Computed values

When the aluminum–vacancy pair (V_C–Al_C) in cubic diamond (carbon) (charge 0, spin 1/2, about Cs symmetry, nucleus: C with 3 C at 1.50 to 1.52 Å and 1 Al at 2.02 Å, 3.0 Å from the atom with the most spin, mean of 2 alike) is calculated with r²SCAN on HSE06 geometries (remark: in a test radical the isotropic part was over 25% off the all-electron value), the isotropic ¹³C hyperfine coupling a is 9.33 MHz and the axial ¹³C hyperfine coupling b (A∥ = a + 2b) is 3.25 MHz.
We ran HSE06 on a silicon antisite on the carbon site paired with scandium on the silicon site (Si_C–Sc_Si) in 4H-silicon carbide [P6_3mc] (4H polytype, charge 0, spin 1/2, on the quasi-cubic site of C and the quasi-cubic site of Si, about C3v symmetry, nucleus: C with 4 Si at 1.87 to 1.90 Å, 3.22 Å from the atom with the most spin, mean of 3 alike) and found that its isotropic ¹³C hyperfine coupling a is 12.5 MHz, its axial ¹³C hyperfine coupling b (A∥ = a + 2b) is 3.41 MHz, its net spin on the atom (in its Voronoi cell) is 0.033 electrons, its net s spin on the atom (in its PAW sphere) is 0.002 electrons and its net p spin on the atom (in its PAW sphere) is 0.018 electrons.